Formula, Space group, Theory, Result
ZnB6N6, #157, HSE, computed band gap 2.98 eV
Sr5O4Te, Cmcm, r²SCAN, stabilisation energy of the self-trapped hole relative to the delocalised hole 0.58 eV; hole polaron level depth (ε_pol − E_VBM) 1.51 eV
AlLaN2, #14, r²SCAN, incompressibility 116 GPa
Ba2SiS4, #11, "r2SCAN+rVV10, without spin-orbit coupling, at 300 K", electron density-of-states effective mass 1.53 m_0; valence-band DOS effective mass 3.04 m_0